BaMnSiTe4 (I-4, tetragonal) by r2SCAN+rVV10 -> bulk modulus 25 GPa
NiPoF6 (I4/m, tetragonal) by r2SCAN+U -> energy of formation -2.3 eV/atom